crystal & symmetry & method & remark & share of the equilibrium shape on its main form of face [%] \\
\hline
Mg₂Ag₅Cd & C2/m, No. 12 & r²SCAN+rVV10 & 55% if the elements aren't told apart & 29 \\
V₃Cr₂ & I4/mmm, No. 139 & r2SCAN & 28% if the elements aren't told apart & 19 \\
HfZrC & Imma & r2SCAN & 70% if the elements aren't told apart & 47 \\
In2SbTe & P4/mmm & r²SCAN+rVV10 & 78% if the elements aren't told apart & 53 \\
Fe₅Ge & P3̄m1, No. 164 & r2SCAN & 43% if the elements aren't told apart & 27 \\
TiNb₆Mo₃ & C2/m, No. 12 & r2SCAN & 67% if the elements aren't told apart & 24 \\
Co4Ga3Ge & R3 & r2SCAN & 43% if the elements aren't told apart & 24 \\
Tm₄GaS₃ & I4/mmm, No. 139 & r²SCAN+rVV10 & 89% if the elements aren't told apart & 60 \\
Ta₈Os & R3̄, No. 148 & r2SCAN & 66% if the elements aren't told apart & 34 \\
Fe₅Ni₇ & C2/m, No. 12 & r²SCAN+rVV10 & 51% if the elements aren't told apart & 27 \\
Dy₂SbSe & Pmmn, No. 59 & r²SCAN+rVV10 & 100% if the elements aren't told apart & 66 \\
La₈InBi₅ & I4̄, No. 82 & r2SCAN & 29% if the elements aren't told apart & 15 \\
TaMo₇ & Immm, No. 71 & r2SCAN & 56% if the elements aren't told apart & 27.3 \\
SrAc₅Te₈ & I4̄, No. 82 & r²SCAN+rVV10 & 68% if the elements aren't told apart & 33 \\
Fe8Co2Ge & P-1 & r2SCAN & 38% if the elements aren't told apart & 10 \\
Hf₅Sn₂ & C2/m, No. 12 & r2SCAN & 63% if the elements aren't told apart & 34 \\
Ac₂SnTe & I4₁/amd, No. 141 & r2SCAN & 85% if the elements aren't told apart & 57 \\
Ti₄CN & Imma, No. 74 & r2SCAN & 77% if the elements aren't told apart & 52 \\
Sc₅Hf₅Ge₆ & Amm2, No. 38 & r2SCAN & 38% if the elements aren't told apart & 26.2 \\
Dy₂SnSe & I4₁/amd, No. 141 & r2SCAN & 100% if the elements aren't told apart & 67 \\
In₂Te₂Se & Cc, No. 9 & r²SCAN+rVV10 & with most of the surface rearranged & 20 \\
Ti₃CrCo₂ & Cmmm, No. 65 & r²SCAN+rVV10 & 58% if the elements aren't told apart & 33 \\
LiSc₂O₃ & Cmmm, No. 65 & r2SCAN & 81% if the elements aren't told apart & 34 \\
Mo₁₃Cr₃ & Amm2, No. 38 & r2SCAN & 45% if the elements aren't told apart & 31 \\